| formula | symmetry | system | theory | remark | result |
|---|---|---|---|---|---|
| cubic yttrium oxide | Ia-3 | oxygen–oxygen defect pair (O_i–O_i), minimum-energy configuration at every charge state | HSE06 | not checked against measurements | thermodynamic transition level ε(0/-2) relative to the valence band maximum at a hydrostatic volumetric strain of -1.5% 1.948 eV; thermodynamic transition level ε(0/-2) relative to the valence band maximum at a hydrostatic volumetric strain of +1.5% 1.898 eV; charge transition level ε(0/-2) relative to the VBM at -2% biaxial strain in the (001) plane, most favorable defect orientation 1.924 eV; charge transition level ε(0/-2) relative to the VBM at +2% biaxial strain in the (001) plane, most favorable defect orientation 1.843 eV; defect level E(0/-2) − E_v in the most stable orientation, uniaxially stressed along [110] to -1% strain 1.935 eV; defect level E(0/-2) − E_v in the most stable orientation, uniaxially stressed along [110] to +1% strain 1.915 eV |
| monoclinic HfO2 | P21/c | vacancy of O next to a vacancy of O, in its lowest form at each charge | HSE06 | the pair may not be bound; the supercell may bias an open shell's anisotropy; its two charges lie on unlike sites or axes; not checked against measurements | thermodynamic transition level ε(+3/+2) relative to the valence band maximum at a hydrostatic volumetric strain of -1.5% 3.450 eV; thermodynamic transition level ε(+3/+2) relative to the valence band maximum at a hydrostatic volumetric strain of +1.5% 3.478 eV; (+3/+2) charge transition level above the VBM at -2% biaxial strain in the (001) plane 3.573 eV; (+3/+2) charge transition level above the VBM at +2% biaxial strain in the (001) plane 3.421 eV; (+3/+2) charge transition level above the VBM at -1% strain under uniaxial stress along [100] 3.512 eV; (+3/+2) charge transition level above the VBM at +1% strain under uniaxial stress along [100] 3.412 eV |
| α-alumina | R-3c | tungsten interstitial (W_i), minimum-energy configuration at every charge state | HSE06 | the supercell may bias an open shell's anisotropy; not checked against measurements | thermodynamic transition level ε(+2/+1) relative to the valence band maximum at a hydrostatic volumetric strain of -1.5% 5.411 eV; thermodynamic transition level ε(+2/+1) relative to the valence band maximum at a hydrostatic volumetric strain of +1.5% 5.471 eV; (+2/+1) charge transition level above the VBM at -2% biaxial strain in the (001) plane 5.346 eV; (+2/+1) charge transition level above the VBM at +2% biaxial strain in the (001) plane 5.276 eV; defect level E(+2/+1) − E_v in the most stable orientation, uniaxially stressed along [100] to -1% strain 5.415 eV; defect level E(+2/+1) − E_v in the most stable orientation, uniaxially stressed along [100] to +1% strain 5.394 eV |
| β-silicon nitride | - | oxygen interstitial (O_i), minimum-energy configuration at every charge state | HSE06 | the supercell may bias an open shell's anisotropy; a charge isn't stable at this strain; not checked against measurements | thermodynamic transition level ε(+1/0) relative to the valence band maximum at a hydrostatic volumetric strain of -1.5% -0.143 eV; (+1/0) charge transition level above the VBM at -2% biaxial strain in the (001) plane -0.601 eV; defect level E(+1/0) − E_v in the most stable orientation, uniaxially stressed along [100] to -1% strain -0.033 eV |
| cubic scandium oxide | - | fluorine–vacancy defect pair (FO–VO), minimum-energy configuration at every charge state | HSE06 | the supercell may bias an open shell's anisotropy; its two charges lie on unlike sites or axes; not checked against measurements | thermodynamic transition level ε(+1/0) relative to the valence band maximum at a hydrostatic volumetric strain of -1.5% 5.100 eV; thermodynamic transition level ε(+1/0) relative to the valence band maximum at a hydrostatic volumetric strain of +1.5% 5.050 eV; charge transition level ε(+1/0) relative to the VBM at -2% biaxial strain in the (001) plane, most favorable defect orientation 5.010 eV; charge transition level ε(+1/0) relative to the VBM at +2% biaxial strain in the (001) plane, most favorable defect orientation 4.916 eV; defect level E(+1/0) − E_v in the most stable orientation, uniaxially stressed along [110] to -1% strain 5.051 eV; defect level E(+1/0) − E_v in the most stable orientation, uniaxially stressed along [110] to +1% strain 5.047 eV |
| beta-gallium oxide | - | chromium-on-gallium substitution (CrGa), minimum-energy configuration at every charge state | HSE06 | the supercell may bias an open shell's anisotropy; its two charges lie on unlike sites or axes; not checked against measurements | thermodynamic transition level ε(+2/+1) relative to the valence band maximum at a hydrostatic volumetric strain of -1.5% 0.835 eV; thermodynamic transition level ε(+2/+1) relative to the valence band maximum at a hydrostatic volumetric strain of +1.5% 0.964 eV; (+2/+1) charge transition level above the VBM at -2% biaxial strain in the (001) plane 0.790 eV; (+2/+1) charge transition level above the VBM at +2% biaxial strain in the (001) plane 0.947 eV; (+2/+1) charge transition level above the VBM at -1% strain under uniaxial stress along [100] 0.875 eV; (+2/+1) charge transition level above the VBM at +1% strain under uniaxial stress along [100] 0.924 eV |
| α-quartz SiO2 | P3221 | Ir on Si's site, in its lowest form at each charge | HSE06 | the supercell may bias an open shell's anisotropy; not checked against measurements | thermodynamic transition level ε(0/-1) relative to the valence band maximum at a hydrostatic volumetric strain of -1.5% 4.412 eV; thermodynamic transition level ε(0/-1) relative to the valence band maximum at a hydrostatic volumetric strain of +1.5% 4.537 eV; (0/-1) charge transition level above the VBM at -2% biaxial strain in the (001) plane 4.283 eV; (0/-1) charge transition level above the VBM at +2% biaxial strain in the (001) plane 4.620 eV; defect level E(0/-1) − E_v in the most stable orientation, uniaxially stressed along [100] to -1% strain 4.446 eV; defect level E(0/-1) − E_v in the most stable orientation, uniaxially stressed along [100] to +1% strain 4.471 eV |
| aluminum nitride | - | nitrogen on the aluminum site (NAl), minimum-energy configuration at every charge state | HSE06 | not checked against measurements | thermodynamic transition level ε(+1/0) relative to the valence band maximum at a hydrostatic volumetric strain of -1.5% 2.219 eV; thermodynamic transition level ε(+1/0) relative to the valence band maximum at a hydrostatic volumetric strain of +1.5% 2.226 eV; (+1/0) charge transition level above the VBM at -2% biaxial strain in the (001) plane 2.383 eV; (+1/0) charge transition level above the VBM at +2% biaxial strain in the (001) plane 2.103 eV; defect level E(+1/0) − E_v in the most stable orientation, uniaxially stressed along [100] to -1% strain 2.244 eV; defect level E(+1/0) − E_v in the most stable orientation, uniaxially stressed along [100] to +1% strain 2.192 eV |
| zinc-blende SiGe | - | copper-on-silicon substitution (CuSi), ordered alloy, ground-state structure in each charge state | HSE06 | the spin is unsure; not checked against measurements | thermodynamic transition level ε(0/-1) relative to the valence band maximum at a hydrostatic volumetric strain of -1.5% 0.305 eV; thermodynamic transition level ε(0/-1) relative to the valence band maximum at a hydrostatic volumetric strain of +1.5% 0.319 eV; charge transition level ε(0/-1) relative to the VBM at -2% biaxial strain in the (001) plane, most favorable defect orientation 0.317 eV; charge transition level ε(0/-1) relative to the VBM at +2% biaxial strain in the (001) plane, most favorable defect orientation 0.081 eV |
| m-zirconia | - | fluorine–fluorine defect pair (F_O–F_i), minimum-energy configuration at every charge state | HSE06 | the supercell may bias an open shell's anisotropy; not checked against measurements | thermodynamic transition level ε(+1/0) relative to the valence band maximum at a hydrostatic volumetric strain of -1.5% 0.663 eV; thermodynamic transition level ε(+1/0) relative to the valence band maximum at a hydrostatic volumetric strain of +1.5% 0.782 eV; (+1/0) charge transition level above the VBM at -2% biaxial strain in the (001) plane 0.787 eV; (+1/0) charge transition level above the VBM at +2% biaxial strain in the (001) plane 0.676 eV; (+1/0) charge transition level above the VBM at -1% strain under uniaxial stress along [100] 0.698 eV; (+1/0) charge transition level above the VBM at +1% strain under uniaxial stress along [100] 0.735 eV |
| InGaZnO4 | P2/m | vacancy of Ga next to a vacancy of O, with its cations ordered, in its lowest form at each charge | HSE06 | the supercell may bias an open shell's anisotropy; not checked against measurements | thermodynamic transition level ε(0/-1) relative to the valence band maximum at a hydrostatic volumetric strain of -1.5% 1.135 eV; thermodynamic transition level ε(0/-1) relative to the valence band maximum at a hydrostatic volumetric strain of +1.5% 1.157 eV; (0/-1) charge transition level above the VBM at -2% biaxial strain in the (001) plane 1.277 eV; (0/-1) charge transition level above the VBM at +2% biaxial strain in the (001) plane 0.988 eV; (0/-1) charge transition level above the VBM at -1% strain under uniaxial stress along [100] 1.168 eV; (0/-1) charge transition level above the VBM at +1% strain under uniaxial stress along [100] 1.124 eV |
| magnesium oxide | - | phosphorus-on-oxygen substitution (PO), minimum-energy configuration at every charge state | HSE06 | the supercell may bias an open shell's anisotropy; not checked against measurements | thermodynamic transition level ε(0/-1) relative to the valence band maximum at a hydrostatic volumetric strain of -1.5% 3.208 eV; thermodynamic transition level ε(0/-1) relative to the valence band maximum at a hydrostatic volumetric strain of +1.5% 3.080 eV; charge transition level ε(0/-1) relative to the VBM at -2% biaxial strain in the (001) plane, most favorable defect orientation 3.204 eV; charge transition level ε(0/-1) relative to the VBM at +2% biaxial strain in the (001) plane, most favorable defect orientation 2.990 eV; defect level E(0/-1) − E_v in the most stable orientation, uniaxially stressed along [110] to -1% strain 3.174 eV; defect level E(0/-1) − E_v in the most stable orientation, uniaxially stressed along [110] to +1% strain 3.102 eV |
| gallium nitride | - | lead-on-gallium substitution (PbGa), minimum-energy configuration at every charge state | HSE06 | not checked against measurements | thermodynamic transition level ε(+1/0) relative to the valence band maximum at a hydrostatic volumetric strain of -1.5% 2.734 eV; thermodynamic transition level ε(+1/0) relative to the valence band maximum at a hydrostatic volumetric strain of +1.5% 2.612 eV; (+1/0) charge transition level above the VBM at -2% biaxial strain in the (001) plane 2.682 eV; (+1/0) charge transition level above the VBM at +2% biaxial strain in the (001) plane 2.478 eV; (+1/0) charge transition level above the VBM at -1% strain under uniaxial stress along [100] 2.640 eV; (+1/0) charge transition level above the VBM at +1% strain under uniaxial stress along [100] 2.629 eV |
| C | Fd-3m | Sc on C's site, in its lowest form at each charge | HSE06 | - | thermodynamic transition level ε(0/-1) relative to the valence band maximum at a hydrostatic volumetric strain of -1.5% 2.085 eV; thermodynamic transition level ε(0/-1) relative to the valence band maximum at a hydrostatic volumetric strain of +1.5% 2.014 eV; charge transition level ε(0/-1) relative to the VBM at -2% biaxial strain in the (001) plane, most favorable defect orientation 2.030 eV; charge transition level ε(0/-1) relative to the VBM at +2% biaxial strain in the (001) plane, most favorable defect orientation 1.802 eV; defect level E(0/-1) − E_v in the most stable orientation, uniaxially stressed along [110] to -1% strain 2.114 eV; defect level E(0/-1) − E_v in the most stable orientation, uniaxially stressed along [110] to +1% strain 2.101 eV |
| cuprite (cuprous oxide) | - | zinc-on-copper substitution (ZnCu), minimum-energy configuration at every charge state | HSE06 | the supercell may bias an open shell's anisotropy; not checked against measurements | thermodynamic transition level ε(+1/0) relative to the valence band maximum at a hydrostatic volumetric strain of -1.5% 1.387 eV; thermodynamic transition level ε(+1/0) relative to the valence band maximum at a hydrostatic volumetric strain of +1.5% 1.373 eV; charge transition level ε(+1/0) relative to the VBM at -2% biaxial strain in the (001) plane, most favorable defect orientation 1.305 eV; charge transition level ε(+1/0) relative to the VBM at +2% biaxial strain in the (001) plane, most favorable defect orientation 1.255 eV; defect level E(+1/0) − E_v in the most stable orientation, uniaxially stressed along [110] to -1% strain 1.357 eV; defect level E(+1/0) − E_v in the most stable orientation, uniaxially stressed along [110] to +1% strain 1.361 eV |
| 4H-silicon carbide | - | oxygen-on-carbon substitution (OC), minimum-energy configuration at every charge state | HSE06 | its two charges lie on unlike sites or axes; not checked against measurements | thermodynamic transition level ε(+1/0) relative to the valence band maximum at a hydrostatic volumetric strain of -1.5% 2.348 eV; thermodynamic transition level ε(+1/0) relative to the valence band maximum at a hydrostatic volumetric strain of +1.5% 2.294 eV; (+1/0) charge transition level above the VBM at +2% biaxial strain in the (001) plane 2.297 eV; defect level E(+1/0) − E_v in the most stable orientation, uniaxially stressed along [100] to -1% strain 2.165 eV; defect level E(+1/0) − E_v in the most stable orientation, uniaxially stressed along [100] to +1% strain 2.272 eV |
| zinc-blende ZnS | - | copper-on-zinc substitution (CuZn), minimum-energy configuration at every charge state | HSE06 | not checked against measurements | thermodynamic transition level ε(0/-1) relative to the valence band maximum at a hydrostatic volumetric strain of -1.5% 1.060 eV; thermodynamic transition level ε(0/-1) relative to the valence band maximum at a hydrostatic volumetric strain of +1.5% 1.079 eV; charge transition level ε(0/-1) relative to the VBM at -2% biaxial strain in the (001) plane, most favorable defect orientation 1.046 eV; charge transition level ε(0/-1) relative to the VBM at +2% biaxial strain in the (001) plane, most favorable defect orientation 1.070 eV; defect level E(0/-1) − E_v in the most stable orientation, uniaxially stressed along [110] to -1% strain 1.043 eV; defect level E(0/-1) − E_v in the most stable orientation, uniaxially stressed along [110] to +1% strain 1.070 eV |
| silicon | - | tin–nitrogen defect pair (Sn_Si–N_i), minimum-energy configuration at every charge state | HSE06 | - | thermodynamic transition level ε(0/-1) relative to the valence band maximum at a hydrostatic volumetric strain of -1.5% 1.013 eV; thermodynamic transition level ε(0/-1) relative to the valence band maximum at a hydrostatic volumetric strain of +1.5% 1.066 eV; charge transition level ε(0/-1) relative to the VBM at -2% biaxial strain in the (001) plane, most favorable defect orientation 0.875 eV; defect level E(0/-1) − E_v in the most stable orientation, uniaxially stressed along [110] to -1% strain 0.957 eV; defect level E(0/-1) − E_v in the most stable orientation, uniaxially stressed along [110] to +1% strain 0.987 eV |
| wurtzite beryllium oxide | P63mc | vacancy on the beryllium sublattice (VBe), minimum-energy configuration at every charge state | HSE06 | not checked against measurements | thermodynamic transition level ε(0/-1) relative to the valence band maximum at a hydrostatic volumetric strain of -1.5% 1.815 eV; thermodynamic transition level ε(0/-1) relative to the valence band maximum at a hydrostatic volumetric strain of +1.5% 1.784 eV; (0/-1) charge transition level above the VBM at -2% biaxial strain in the (001) plane 1.907 eV; (0/-1) charge transition level above the VBM at +2% biaxial strain in the (001) plane 1.604 eV; defect level E(0/-1) − E_v in the most stable orientation, uniaxially stressed along [100] to -1% strain 1.840 eV; defect level E(0/-1) − E_v in the most stable orientation, uniaxially stressed along [100] to +1% strain 1.785 eV |
| hexagonal lanthanum oxide | P-3m1 | nitrogen–nitrogen defect pair (NO–NO), minimum-energy configuration at every charge state | HSE06 | the pair may not be bound; the supercell may bias an open shell's anisotropy; not checked against measurements | thermodynamic transition level ε(+2/-2) relative to the valence band maximum at a hydrostatic volumetric strain of -1.5% 2.979 eV; thermodynamic transition level ε(+2/-2) relative to the valence band maximum at a hydrostatic volumetric strain of +1.5% 3.027 eV; (+2/-2) charge transition level above the VBM at -2% biaxial strain in the (001) plane 2.980 eV; (+2/-2) charge transition level above the VBM at +2% biaxial strain in the (001) plane 2.927 eV; defect level E(+2/-2) − E_v in the most stable orientation, uniaxially stressed along [100] to -1% strain 2.974 eV; defect level E(+2/-2) − E_v in the most stable orientation, uniaxially stressed along [100] to +1% strain 2.989 eV |
| rhombohedral lanthanum aluminate | R-3c | magnesium-on-aluminum substitution (MgAl), minimum-energy configuration at every charge state | HSE06 | rough, as the host's stress is far from linear; the supercell may bias an open shell's anisotropy; not checked against measurements | thermodynamic transition level ε(0/-1) relative to the valence band maximum at a hydrostatic volumetric strain of -1.5% 0.279 eV; thermodynamic transition level ε(0/-1) relative to the valence band maximum at a hydrostatic volumetric strain of +1.5% 0.298 eV; (0/-1) charge transition level above the VBM at +2% biaxial strain in the (001) plane 0.311 eV; defect level E(0/-1) − E_v in the most stable orientation, uniaxially stressed along [100] to -1% strain 0.190 eV; defect level E(0/-1) − E_v in the most stable orientation, uniaxially stressed along [100] to +1% strain 0.260 eV |
| zinc-blende GaAs | F-43m | Cu on Ga's site, in its lowest form at each charge | HSE06 | - | thermodynamic transition level ε(0/-1) relative to the valence band maximum at a hydrostatic volumetric strain of -1.5% 0.157 eV; thermodynamic transition level ε(0/-1) relative to the valence band maximum at a hydrostatic volumetric strain of +1.5% 0.158 eV; charge transition level ε(0/-1) relative to the VBM at -2% biaxial strain in the (001) plane, most favorable defect orientation 0.151 eV; defect level E(0/-1) − E_v in the most stable orientation, uniaxially stressed along [110] to -1% strain 0.080 eV; defect level E(0/-1) − E_v in the most stable orientation, uniaxially stressed along [110] to +1% strain 0.143 eV |
| HZO | Pc | magnesium–nitrogen defect pair (MgHf–NO), ordered alloy, ground-state structure in each charge state | HSE06 | the supercell may bias an open shell's anisotropy; not checked against measurements | thermodynamic transition level ε(+3/+2) relative to the valence band maximum at a hydrostatic volumetric strain of -1.5% 1.278 eV; thermodynamic transition level ε(+3/+2) relative to the valence band maximum at a hydrostatic volumetric strain of +1.5% 1.423 eV; (+3/+2) charge transition level above the VBM at -2% biaxial strain in the (001) plane 1.242 eV; (+3/+2) charge transition level above the VBM at +2% biaxial strain in the (001) plane 1.452 eV; (+3/+2) charge transition level above the VBM at -1% strain under uniaxial stress along [100] 1.302 eV; (+3/+2) charge transition level above the VBM at +1% strain under uniaxial stress along [100] 1.396 eV |
| diamond-cubic Ge | Fd-3m | vacancy of Ge, in its lowest form at each charge | HSE06 | the spin is unsure | thermodynamic transition level ε(0/-1) relative to the valence band maximum at a hydrostatic volumetric strain of -1.5% 0.198 eV; thermodynamic transition level ε(0/-1) relative to the valence band maximum at a hydrostatic volumetric strain of +1.5% 0.127 eV; charge transition level ε(0/-1) relative to the VBM at +2% biaxial strain in the (001) plane, most favorable defect orientation 0.072 eV; defect level E(0/-1) − E_v in the most stable orientation, uniaxially stressed along [110] to -1% strain 0.197 eV; defect level E(0/-1) − E_v in the most stable orientation, uniaxially stressed along [110] to +1% strain 0.146 eV |
| BN | F-43m | Mn on B's site, in its lowest form at each charge | HSE06 | the spin is unsure; not checked against measurements | thermodynamic transition level ε(0/-1) relative to the valence band maximum at a hydrostatic volumetric strain of -1.5% 2.958 eV; thermodynamic transition level ε(0/-1) relative to the valence band maximum at a hydrostatic volumetric strain of +1.5% 2.846 eV; charge transition level ε(0/-1) relative to the VBM at -2% biaxial strain in the (001) plane, most favorable defect orientation 3.003 eV; charge transition level ε(0/-1) relative to the VBM at +2% biaxial strain in the (001) plane, most favorable defect orientation 2.781 eV; defect level E(0/-1) − E_v in the most stable orientation, uniaxially stressed along [110] to -1% strain 2.915 eV; defect level E(0/-1) − E_v in the most stable orientation, uniaxially stressed along [110] to +1% strain 2.879 eV |
| zinc oxide | - | vacancy–hydrogen defect pair (V_Zn–H_i), minimum-energy configuration at every charge state | HSE06 | not checked against measurements | thermodynamic transition level ε(+1/0) relative to the valence band maximum at a hydrostatic volumetric strain of -1.5% 0.220 eV; thermodynamic transition level ε(+1/0) relative to the valence band maximum at a hydrostatic volumetric strain of +1.5% 0.323 eV; (+1/0) charge transition level above the VBM at -2% biaxial strain in the (001) plane 0.111 eV; (+1/0) charge transition level above the VBM at +2% biaxial strain in the (001) plane 0.408 eV; defect level E(+1/0) − E_v in the most stable orientation, uniaxially stressed along [100] to -1% strain 0.227 eV; defect level E(+1/0) − E_v in the most stable orientation, uniaxially stressed along [100] to +1% strain 0.268 eV |
| indium phosphide | - | oxygen–phosphorus defect pair (OP–PIn), minimum-energy configuration at every charge state | HSE06 | - | thermodynamic transition level ε(+3/+1) relative to the valence band maximum at a hydrostatic volumetric strain of -1.5% 0.099 eV; thermodynamic transition level ε(+3/+1) relative to the valence band maximum at a hydrostatic volumetric strain of +1.5% 0.297 eV; charge transition level ε(+3/+1) relative to the VBM at -2% biaxial strain in the (001) plane, most favorable defect orientation 0.011 eV; charge transition level ε(+3/+1) relative to the VBM at +2% biaxial strain in the (001) plane, most favorable defect orientation 0.200 eV; defect level E(+3/+1) − E_v in the most stable orientation, uniaxially stressed along [110] to -1% strain 0.094 eV; defect level E(+3/+1) − E_v in the most stable orientation, uniaxially stressed along [110] to +1% strain 0.174 eV |
| cubic boron arsenide | - | arsenic–hydrogen defect pair (As_B–H_i), minimum-energy configuration at every charge state | HSE06 | not checked against measurements | thermodynamic transition level ε(+1/0) relative to the valence band maximum at a hydrostatic volumetric strain of -1.5% 1.548 eV; thermodynamic transition level ε(+1/0) relative to the valence band maximum at a hydrostatic volumetric strain of +1.5% 1.563 eV; charge transition level ε(+1/0) relative to the VBM at -2% biaxial strain in the (001) plane, most favorable defect orientation 1.402 eV; charge transition level ε(+1/0) relative to the VBM at +2% biaxial strain in the (001) plane, most favorable defect orientation 1.350 eV; defect level E(+1/0) − E_v in the most stable orientation, uniaxially stressed along [110] to -1% strain 1.477 eV; defect level E(+1/0) − E_v in the most stable orientation, uniaxially stressed along [110] to +1% strain 1.507 eV |